{"compound": "(100) face of β-ZrF4", "system": "reaction Zr* + F* + HI(g) → ZrI* + HF(g) at a top Zr atom (originally bonded to 6 F), 1.54 nm² cell", "method": "HSE06-D3(BJ)//r2SCAN+rVV10", "remark": "not checked against measurements", "reaction energy of the ligand's uptake [eV]": 0.22}
{"compound": "bare amorphous HfO2 surface", "system": "reaction Hf(acnac)* + Hacnac(g) → Hf(acnac)2* + H* (on O) (acnac = 4-iminopent-2-en-2-olate) at a top Hf atom (originally bonded to 5 O), 1.19 nm² cell", "method": "rev-vdW-DF2//r2SCAN+rVV10", "remark": "not checked against measurements; a state may be metastable; one patch of a glass that a learned potential made", "reaction energy of the ligand's uptake [eV]": -0.52}
{"compound": "(0001) LaF3 surface", "system": "reaction LaI* + F* + HI(g) → LaI2* + HF(g) at a top La atom (originally bonded to 9 F), 1.33 nm² cell", "method": "HSE06-D3(BJ)//r2SCAN+rVV10", "remark": "not checked against measurements", "reaction energy of the ligand's uptake [eV]": -0.43}
{"compound": "bare amorphous Al2O3 surface", "system": "reaction Al(OCH3)2* + CH3OH(g) → Al(OCH3)3* + H* (on O) at a top Al atom (originally bonded to 3 O), 1.11 nm² cell", "method": "HSE06-D3(BJ)//r2SCAN+rVV10", "remark": "not checked against measurements; one patch of a glass that a learned potential made", "reaction energy of the ligand's uptake [eV]": -0.86}
{"compound": "clean bixbyite Sc2O3(111)", "system": "reaction Sc* + HCOOH(g) → Sc(HCOO)* + H* (on O) at a top Sc atom (originally bonded to 5 O), 1.67 nm² cell", "method": "HSE06-D3(BJ)//r2SCAN+rVV10", "remark": "not checked against measurements; a state may be metastable", "reaction energy of the ligand's uptake [eV]": -2.39}
{"compound": "AlN(0001), with three F for every four top Al atoms", "system": "reaction AlCl* + F* + HCl(g) → AlCl2* + HF(g) at a top Al atom (originally bonded to 3 N and 3 F), 1.33 nm² cell", "method": "RPBE//r2SCAN+rVV10", "remark": "not checked against measurements; the polar slab has an unscreened field", "reaction energy of the ligand's uptake [eV]": 0.07}
{"compound": "(10-14) MnCl2 surface", "system": "reaction Mn* + CO(g) → Mn(CO)* at a top Mn atom (originally bonded to 5 Cl), 1.58 nm² cell", "method": "ωB97M-V//r2SCAN+rVV10", "remark": "not checked against measurements", "reaction energy of the ligand's uptake [eV]": -0.36}
{"compound": "(100) HfF4 surface", "system": "reaction Hf(C2H5)2* + F* + C2H6(g) → Hf(C2H5)3* + HF(g) at a top Hf atom (originally bonded to 6 F), 1.52 nm² cell", "method": "ωB97M-V//r2SCAN+rVV10", "remark": "not checked against measurements", "reaction energy of the ligand's uptake [eV]": 3.00}
{"compound": "amorphous-phase AlF3", "system": "reaction Al(NMe2)* + F* + Ga(NMe2)3(g) → Al(NMe2)2* + GaF(NMe2)2(g) at a top Al atom (originally bonded to 5 F), 1.39 nm² cell", "method": "r2SCAN+rVV10", "remark": "not checked against measurements; one site of one small amorphous model", "reaction energy of the ligand's uptake [eV]": -0.02}
{"compound": "(10-10) LaCl3 surface", "system": "reaction La(OiPr)* + Cl* + iPrOH(g) → La(OiPr)2* + HCl(g) at a top La atom (originally bonded to 8 Cl), 1.96 nm² cell", "method": "HSE06-D3(BJ)//r2SCAN+rVV10", "remark": "not checked against measurements", "reaction energy of the ligand's uptake [eV]": 0.52}
{"compound": "(01-12) InF3 surface", "system": "reaction In* + F* + C2H6(g) → In(C2H5)* + HF(g) at a top In atom (originally bonded to 6 F), 1.17 nm² cell", "method": "RPBE//r2SCAN+rVV10", "remark": "not checked against measurements; a state may be metastable", "reaction energy of the ligand's uptake [eV]": 1.64}
{"compound": "NiCl2(10-14) with an extra NiCl2 formula unit", "system": "reaction Ni* + Cl* + CH4(g) → Ni(CH3)* + HCl(g) at the added Ni atom (originally bonded to 4 Cl), 1.44 nm² cell", "method": "r2SCAN+rVV10", "remark": "not checked against measurements; another spin state is close in energy", "reaction energy of the ligand's uptake [eV]": 1.75}
{"compound": "fluorinated β-Ga2O3(010), with 11.6 F per nm²", "system": "reaction Ga(C2H5)* + F* + Zn(C2H5)2(g) → Ga(C2H5)2* + ZnF(C2H5)(g) at a top Ga atom (originally bonded to 3 F and 2 O), 1.37 nm² cell", "method": "ωB97M-V//r2SCAN+rVV10", "remark": "not checked against measurements; a state may be metastable; the surface is metastable, as it has a lower form", "reaction energy of the ligand's uptake [eV]": 0.85}
{"compound": "HfF4(100) with an extra HfF4 formula unit", "system": "reaction Hf* + F* + C2H6(g) → Hf(C2H5)* + HF(g) at the added Hf atom (originally bonded to 6 F), 1.52 nm² cell", "method": "ωB97M-V//r2SCAN+rVV10", "remark": "not checked against measurements", "reaction energy of the ligand's uptake [eV]": 2.36}
{"compound": "(111) CaF2 surface", "system": "reaction Ca(acac)* + F* + Hacac(g) → Ca(acac)2* + HF(g) at a top Ca atom (originally bonded to 7 F), 1.52 nm² cell", "method": "rev-vdW-DF2//r2SCAN+rVV10", "remark": "not checked against measurements; crowded by its periodic images", "reaction energy of the ligand's uptake [eV]": 0.50}
{"compound": "ScF3(100) surface at its five-coordinated site", "system": "reaction Sc* + F* + Si(CH3)3(OCH3)(g) → Sc(OCH3)* + SiF(CH3)3(g) at a top Sc atom (originally bonded to 5 F), 1.62 nm² cell", "method": "rev-vdW-DF2//r2SCAN+rVV10", "remark": "not checked against measurements", "reaction energy of the ligand's uptake [eV]": -0.16}
{"compound": "(010) YF3 surface", "system": "reaction Y(NMe2)* + F* + Ga(NMe2)3(g) → Y(NMe2)2* + GaF(NMe2)2(g) at a top Y atom (originally bonded to 8 F), 1.66 nm² cell", "method": "HSE06-D3(BJ)//r2SCAN+rVV10", "remark": "not checked against measurements; a state may be metastable", "reaction energy of the ligand's uptake [eV]": 0.77}
{"compound": "amorphous AlOF", "system": "reaction Al(py)* + pyridine(g) → Al(py)2* (py = pyridine) at a top Al atom (originally bonded to 4 F and 2 O), in a rebuilt form of the surface, 1.39 nm² cell", "method": "RPBE//r2SCAN+rVV10", "remark": "not checked against measurements; a state may be metastable; crowded by its periodic images; one site of one small amorphous model", "reaction energy of the ligand's uptake [eV]": 0.59}
{"compound": "m-ZrO2(-111) fluorinated to 18.0 F per nm²", "system": "reaction ZrCl2* + F* + HCl(g) → ZrCl3* + HF(g) at a top Zr atom (originally bonded to already come out onto the surface, 6.4 Å from its site, and has 6 F), in a rebuilt form of the surface, 1.33 nm² cell", "method": "rev-vdW-DF2//r2SCAN+rVV10", "remark": "not checked against measurements; the surface has many rebuilt forms, and lower ones may exist; the surface is metastable, as it has a lower form", "reaction energy of the ligand's uptake [eV]": 0.26}
{"compound": "adatom on Cu(111)", "system": "reaction CuCl2(PMe3)* + PMe3(g) → CuCl2(PMe3)2* at the added Cu atom (originally bonded to 3 Cu), 1.37 nm² cell", "method": "RPBE//r2SCAN+rVV10", "remark": "not checked against measurements; a ligand lies nearer to the terrace than to the adatom; a state may be metastable", "reaction energy of the ligand's uptake [eV]": -0.06}
{"compound": "fluorinated anatase TiO2(101) at 10.3 F/nm²", "system": "reaction TiCl3* + F* + HCl(g) → TiCl4* + HF(g) at a top Ti atom (originally bonded to 4 O and 2 F), 1.16 nm² cell", "method": "r2SCAN+rVV10", "remark": "not checked against measurements; a state may be metastable", "reaction energy of the ligand's uptake [eV]": 0.33}
{"compound": "fluorinated bixbyite In2O3(111) with 3.4 F/nm²", "system": "reaction InH* + F* + H2(g) → InH2* + HF(g) at a top In atom (originally bonded to 3 O and 3 F), 1.78 nm² cell", "method": "RPBE//r2SCAN+rVV10", "remark": "not checked against measurements; a state may be metastable", "reaction energy of the ligand's uptake [eV]": 1.27}
{"compound": "(110) ZnF2 surface", "system": "reaction Zn* + F* + HNMe2(g) → Zn(NMe2)* + HF(g) at a top Zn atom (originally bonded to 5 F), 1.65 nm² cell", "method": "rev-vdW-DF2//r2SCAN+rVV10", "remark": "not checked against measurements", "reaction energy of the ligand's uptake [eV]": 0.90}
{"compound": "(10-14) MgCl2 surface", "system": "reaction Mg(OCH3)* + Cl* + CH3OH(g) → Mg(OCH3)2* + HCl(g) at a top Mg atom (originally bonded to 5 Cl), 1.56 nm² cell", "method": "RPBE//r2SCAN+rVV10", "remark": "not checked against measurements", "reaction energy of the ligand's uptake [eV]": 0.55}